Calculated properties

Formula, Space group, System, Theory, Result
Mn1 S2 Se6 Ti3, C2/m, element: Mg, r²SCAN+rVV10, capacity on filling it with Mg 70 mAh/g
Zr7C2, P63/mmc, -, DFT (r2SCAN), volume 19 Å³ per atom
BiSnCl5, P-1, -, r²SCAN+rVV10, volume 26 Å³ per atom
Bi2 O6 U1, C2/m, -, DFT (r2SCAN), density 9.43 g/cm³; cohesive energy 5.23 eV/atom